rVV10 predicts that Hf<sub>2</sub>Se<sub>5</sub>SnTe (Cm) has a volume of 28 Å³ per atom.
DFT-PBEsol predicts that a neutral copper-on-indium antisite (Cu<sub>In</sub>) in Cu<sub>9</sub>In<sub>2</sub>Sc (C2/m) (36-atom cell, from the pure elements) has a formation energy of 0.6 eV.
DFT-r2SCAN gives the (11-20) surface of Ga<sub>2</sub>PSb (P3m1) (4.1 Å film) a mean distance to the nearest neighbour of 2.403 Å, a distance between the film's outermost nuclei of 2.939 Å and a shortest distance between two atoms of 2.282 Å.
r2SCAN+rVV10 predicts that P substituting for Se (site 1 of 2) in Nb2MoSe2Te4 (P3m1) (1 in 8) (remark: doubtful: the cells may differ in a second way, such as a distortion that only some of them made, so their differences needn't come from the stated change) has a density of states within about 0.4 eV of the Fermi level of 0.602 states/eV per atom.
GAM predicts that As<sub>3</sub>Be<sub>2</sub>PSi<sub>2</sub> (C2) has a longitudinal speed of sound in a polycrystal of 6.652 km/s, a transverse speed of sound in a polycrystal of 4.167 km/s and an elastic Debye temperature of 514.2 K.
TM predicts that Nb<sub>3</sub>SeTe (Fmm2) (remark: doubtful: the average over energy may be far from the value at the Fermi level itself, and can even change the other way) has a density of states within about 0.4 eV of the Fermi level of 0.562 states/eV per atom.
DFT-PBEsol predicts that the (100) surface of RuSb<sub>2</sub>Sr (P4/nmm) (6.5 Å film) (remark: doubtful) has a density of states within about 0.2 eV of the Fermi level of 0.688 states/eV per atom.
DFT-PBEsol gives the (001) surface of F<sub>8</sub>LaSr<sub>2</sub> (Immm) (6.1 Å film) a theoretical band gap of 0.0 eV.
DFT-r2SCAN gives a platinum atom occupying an iridium lattice site (Pt<sub>Ir</sub>) in A15 Cr<sub>3</sub>Ir (1 in 8) a lattice constant a of 4.615 Å, a mean distance from the doped site to its 12 nearest neighbours of 2.602 Å and a change in volume per atom of 0.230 %.
DFT-PBEsol gives a film, in (10-10) orientation, of Ag<sub>6</sub>Ba<sub>2</sub>La (about 7 Å thick ({11-20} on the underlying hexagonal axes), with Hg for the outermost Ag) a work function of 3.2 eV.
DFT (LDA) predicts that BiS<sub>2</sub>Sc<sub>3</sub>Se<sub>4</sub> (P2<sub>1</sub>/m) (remark: doubtful: it includes the strain energy of another functional's geometry) has a formation energy of -1.4 eV per atom.
DFT-r2SCAN predicts that the (100) surface of Si<sub>2</sub>TiZr (Pmn2<sub>1</sub>) (5.6 Å film) has a density of states within about 0.2 eV of the Fermi level of 0.463 states/eV per atom.
MVS gives the (100) surface of InTa<sub>4</sub> (C2/m) (6.8 Å film) (remark: doubtful: the cells may differ in a second way, such as a distortion that only some of them made, so their differences needn't come from the stated change) a work function of 3.7 eV.
DFT-r2SCAN predicts that F substituting for P in MoP (P3m1) (1 in 18) has a lattice constant a of 3.216 Å, a lattice constant c of 3.208 Å, a mean distance from the doped site to its 6 nearest neighbours of 2.515 Å and a change in volume per atom of -0.367 %.
PET-OMAD-S (machine-learned potential) gives a neutral Zn vacancy in CaZnSbH (P3m1) (36-atom cell, from the pure elements) a formation energy of 1.4 eV.
r2SCAN+rVV10 predicts that a neutral vacancy on the zirconium sublattice (V<sub>Zr</sub>) (3-fold site) in GaN<sub>3</sub>Zr<sub>4</sub> (P6<sub>3</sub>/mmc) (48-atom cell) has a density of states within about 0.4 eV of the Fermi level of 0.300 states/eV per atom.
DFT-r2SCAN gives the (110) surface of GaIrRuV (F-43m) (8.5 Å film) a work function of 4.7 eV.
WC predicts that the (110) surface of GaLiPtZr (F-43m) (11.1 Å film) has a work function of 3.2 eV.
DFT-r2SCAN gives Tl2O6BrCl (R3m) an energy of mixing from TlO3Cl and TlO3Br in the R3m structure of 3.852 meV/atom and a highest zone-centre vibration of the computed cell of 926.4 cm⁻¹.
DFT-r2SCAN predicts that the (100) surface of Cd2SeTe (Pmn21) (6.7 Å film) has an electron affinity of 3.8 eV.
DFT-HSE06 predicts that a neutral molybdenum-on-tellurium antisite (Mo<sub>Te</sub>) in Mo<sub>2</sub>S<sub>3</sub>Te (Pmc2<sub>1</sub>) (24-atom cell) has a theoretical widest gap near the Fermi level of 1.004 eV, a theoretical gap between filled and empty levels of 1.004 eV, a net spin moment of the cell of 2 μB and a largest spin moment on one atom of 2.297 μB.
SOGGA predicts that AlGa<sub>3</sub>Ge<sub>4</sub>Mn<sub>4</sub> (I4mm) has a density of states within about 0.4 eV of the Fermi level of 0.557 states/eV per atom, a spin polarisation near the Fermi level of -41.74 %, a largest spin moment on one atom of 1.710 μB and an energy of mixing from MnGaGe and MnAlGe in the P4/nmm structure of 0.542 meV/atom.
MACE-MPA-0 (machine-learned potential) gives HgS<sub>2</sub>SeZn<sub>2</sub> (R3m) a bulk modulus of 54 GPa.
DFT-r2SCAN predicts that Ca<sub>4</sub>NSb<sub>2</sub> (I4/mmm) has a volume of 26 Å³ per atom.